Computed values

According to r2SCAN, Ag₃GeO₄ in P4̄3n, no. 218 has a net magnetic moment μ of 0.12 μB per atom.
At the r2SCAN level, Mg5PdAg2 in Pbam shows an orbital-resolved DOS at EF for Pd 4d (eV⁻¹ per Pd atom) of 0.13 and an orbital-resolved DOS at EF for Ag 4d (eV⁻¹ per Ag atom) of 0.026.
At the HSE06 level, Ba2AlO3F in P4/nmm shows a calculated E_gap of 4.45 eV.
At the r2SCAN level, Sc₄AsSe₃ in I4/mmm, no. 139 shows a nearest-neighbour Sc–As distance of 2.63 Å and a nearest-neighbour Sc–Se distance of 2.73 Å.